Calculated properties

isolated Bi adatom at a close-packed step edge of Ta(110) by r²SCAN+rVV10 (remark: this method missed its lab check on barriers; the slab's magnetism may be an artefact) -> migration barrier along the step bottom, by hopping 0.532 eV